scalar-relativistic r2SCAN predicts that an isolated pair of neutral Cs and La atoms (lowest electronic state found, relative to the separate atoms) (remark: not checked against measurements) has an energy relative to the separated atoms at R = 0.35 Å of 10880.1 eV, an energy relative to the separated atoms at R = 0.4 Å of 7497.6 eV, an energy relative to the separated atoms at R = 0.45 Å of 5350.7 eV, an energy relative to the separated atoms at R = 0.5 Å of 3820.7 eV, an energy relative to the separated atoms at R = 0.6 Å of 2089.1 eV and an energy relative to the separated atoms at R = 0.7 Å of 1272.1 eV.

HSE06 on r2SCAN+rVV10 geometries predicts that the 180° domain wall on (10-10) in wurtzite ZnO (the zigzag inversion boundary IDB*, at -3% biaxial strain across the polar axis) (remark: not checked against measurements; small changes of the gap are unreliable) has a theoretical band gap E_g (of a single domain, on the supercell's k-mesh) of 2.50 eV, a theoretical band gap E_g (with the walls, on the supercell's k-mesh) of 2.50 eV, a VBM position relative to the single-domain VBM of 0.05 eV and a conduction band minimum relative to that of a single domain of 0.05 eV.